formula  case  functional  remark  result
O vacancy with 2 N in place of 2 O beside it near the interface of orthorhombic HfO2(100) on amorphous SiO2  located 0.3 Å inside the orthorhombic HfO2 layer from interface 1  hybrid DFT (HSE06)  one site in one model; the defect moves or rebonds away from this site  total spin moment in charge state +1 1 μ_B; peak single-atom spin from Hirshfeld population analysis, on N, in the +1 charge state 0.71 μ_B
normal-density SiO2 continuous random network generated by bond switching  one Xe atom  transition-state theory on rev-vdW-DF2 on r2SCAN+rVV10 geometries  not checked against measurements; the glass is a bond-switching model; uncertain by an order of magnitude or more; a real film may be far more permeable  median log10 gas permeability over 5 cells (mol·m⁻¹·s⁻¹·Pa⁻¹, dilute limit, 25 °C) -56.7; median log10 gas permeability over 5 cells (mol·m⁻¹·s⁻¹·Pa⁻¹, dilute limit, 200 °C) -41.1; median log10 gas permeability over 5 cells (mol·m⁻¹·s⁻¹·Pa⁻¹, dilute limit, 400 °C) -33.2; median log10 gas permeability over 5 cells (mol·m⁻¹·s⁻¹·Pa⁻¹, dilute limit, 900 °C) -25.2